- Bi2GeSb2Te7 (P3m1): HSE06@PBE (remark: doubtful: the step to a band edge, which was taken from another method's bands, may not hold here) theoretical min. direct gap 0.476 eV